Compound	Symmetry	Theory	Enthalpy of mixing ΔH_mix from the P3121 end members AlAsO4 and AlPO4 [meV/atom]
monoclinic Al3As2PO12	No. 5	PBE	0.964